Calculated properties

According to DFT-HSE06, Al_Zr-Al_Zr in HZO (HfZrO4) [Pc, No. 7] (polar orthorhombic phase, Hf and Zr in alternate (001) planes, charge -1, spin 1/2, about C1 symmetry, nucleus: Zr with 7 O at 2.04 to 2.32 Å, 3.55 Å from the atom with the most spin) (remark: this charge is never the stable one; the isotropic part is numerically unsure by about 3 MHz; the isotropic part lacks core polarization) has a smallest-magnitude principal value of the ⁹¹Zr hyperfine tensor of 3.14 MHz, a ⁹¹Zr principal hyperfine coupling constant of intermediate magnitude of 4.44 MHz and a largest-magnitude principal value of the ⁹¹Zr hyperfine tensor of 4.86 MHz.